DFT results

Calculations on monoclinic ordered Sn0.25Si0.75O2 [C2] with rigid-ion Morse (force field) yield a volume per atom of 14.8 Å³/atom.

Calculations on HfMoCSi [R3m] with PET-OMat-S (machine-learned potential) yield a volume per atom of 14.3 Å³/atom.

With PET-OMAD-S (machine-learned potential), we obtain for hexagonal Ni3Cu3Sn2 [P-6m2] a volume per atom of 13.0 Å³/atom.

With PET-OMat-S (machine-learned potential), we obtain for trigonal PbCdS2 [P3m1] (at 2 GPa) a volume per atom of 29.4 Å³/atom.